AuMn2FeO4 [Pmmm, No. 47] was studied in DFT (LDA), where its lattice constant a equals 2.952 Å, its lattice constant b equals 4.016 Å, its lattice constant c equals 6.989 Å, its density equals 8.551 g/cm³ and its mean distance to the nearest neighbour equals 1.982 Å.

Al2AsP [P3m1, No. 156] (under biaxial strain of +3% in the (10-10) plane) was studied in HSE06@PBE, where its computed band gap equals 1.98 eV.

Within HSE06@PBE, alpha-gallium sesquioxide [R-3c, No. 167] (+2.4% uniaxial strain parallel to [11-20]) is found to have a computed smallest direct gap of 4.395 eV. Experiment gives unstrained Ga2O3 (corundum, R-3c) a smallest direct gap of 5.32 eV.

Pb2ZrTiO6 [Pmm2] was studied in DFT-PBE (remark: without LO-TO splitting), where its highest zone-center phonon frequency equals 718 cm-1.

Within WC, Fe3Sn [Fm-3m] is found to have a computed band gap of 0.00 eV.

MnFeP2O8 [Pmc21, No. 26] was studied in PBE+U, where its volume equals 12.0 Å³/atom.

Within DFT-PBEsol, PtNiTe2 [R3m, No. 160] (+1.6% (0001) biaxial strain, out-of-plane dimension fixed) is found to have a density of states within about 0.2 eV of the Fermi level of 0.518 states/eV per atom, a mean Fermi velocity of 6.647 10⁵ m/s, an energy relative to the unstrained cell of 6.483 meV/atom and a mean in-plane stress, positive in tension of 3.139 GPa.

Within PET-OMat-S+D3(BJ) (machine-learned potential), Janus SnSSe [P3m1] (P3m1 order with 50% unlike pairs) is found to have an energy relative to the P3m1 order with 40% unlike pairs of 1.204 meV/atom.

CuIn2 [Amm2, No. 38] (pressure: 2 GPa) was studied in DFT-PBE, where its computed band gap equals 0.00 eV.

LiTaO3 [Pm-3m] was studied in AM05, where its computed smallest direct gap equals 3.053 eV. In experiments on LiTaO3 (R3c), the smallest direct gap is 4.9 eV (298 K).

In2PSb [P3m1, No. 156] was studied in PET-OMAD-S (machine-learned potential) (remark: without LO-TO splitting), where its highest zone-center phonon frequency equals 289 cm-1.

Within MACE-MPA-0 (machine-learned potential), La2FeTiO6 [P4/mmm] (at 1.5 GPa) is found to have a volume of 12.3 Å³/atom.

Within HSE06@PBE, Mg8S7Se [P3m1, No. 156] is found to have a computed band gap of 3.53 eV.

rocksalt germanium carbide [Fm-3m, No. 225] was studied in DFT-r2SCAN, where its formation energy equals 1.25 eV/atom.

Tl2Te5 [I4/m, No. 87] was studied in DFT-PBEsol, where its volume equals 33.5 Å³/atom.

Within AM05, GeHfO4 [P21, No. 4] (remark: doubtful) is found to have a hole mass (harmonic mean over directions) of 2.801 m_e.

Within HSE06@PBE, HfSnGeSi3N8 [Pm, No. 6] (pressure: 1.5 GPa) is found to have a computed smallest direct gap of 3.295 eV.

Within PBE+D3, GeSi4C7 [P-6] (+0.75% shear strain between [11-20] and [1-100]) (remark: doubtful: the gap is so narrow that the bands may be inverted) is found to have a hole mass (harmonic mean over directions) of 0.122 m_e.

In3P2As [Imm2, No. 44] was studied in DFT-PBEsol, where its computed smallest direct gap equals 0.214 eV.

A sheet of WMoSe4 was studied in HSE03, where its computed smallest direct gap equals 1.920 eV.

Within PET-OMat-S (machine-learned potential), copper monoxide [P42/mmc, No. 131] (+2% uniaxial strain parallel to [100]) is found to have an energy relative to the unstrained cell of 2.129 meV/atom and a uniaxial stress, positive in tension of 3.001 GPa.

Within DFT-r2SCAN, MgLi2P [Pnma, No. 62] is found to have a formation energy of -0.55 eV/atom.

RuPb2TaO6 [Fm-3m, No. 225] (under biaxial strain of -2% in the (111) plane) was studied in DFT-PBE, where its net magnetic moment equals 0.10 μB/atom.

Within DFT-PBEsol, Li7NbAs4 [C2/c] is found to have a formation energy of -0.66 eV/atom.